First-principles data

| formula | system | method | remark | result |
|---|---|---|---|---|
| OH on α-quartz SiO2(0001) with 9.7 geminal silanols per nm² | coverage 0.70 × 10¹⁴ cm⁻², molecular state | r²SCAN+rVV10 | - | surface deformation energy 0.25 eV; adsorbate preparation energy 0.02 eV; interaction energy of adsorbate and substrate frozen in their adsorbed geometries -0.68 eV; nonlocal dispersion component of E_ads -0.06 eV; zero-point vibrational energy difference upon adsorption 0.08 eV; maximum adsorbate vibrational wavenumber (harmonic approximation) 3279 cm^-1 |
| SiMe2Cl2 adsorbed on hydroxylated monoclinic HfO2(-111), with 2.3 terminal OH and 2.3 bridging OH per nm² | coverage 0.76 × 10¹⁴ cm⁻², molecular state | r²SCAN+rVV10 | partly dissociated, with a bond stretched by over 18%; at best metastable, as a reacted form is lower in r2SCAN+rVV10 | surface deformation energy 1.29 eV; adsorbate preparation energy 3.09 eV; interaction energy of adsorbate and substrate frozen in their adsorbed geometries -5.58 eV; nonlocal dispersion component of E_ads -0.48 eV |
| acetic acid adsorbed on hydroxylated α-Al2O3(0001), with 15.3 bridging OH per nm² | coverage 0.73 per nm², intact | r²SCAN+rVV10 | - | surface deformation energy 0.14 eV; adsorbate preparation energy 0.20 eV; interaction energy of adsorbate and substrate frozen in their adsorbed geometries -1.37 eV; nonlocal dispersion component of E_ads -0.19 eV |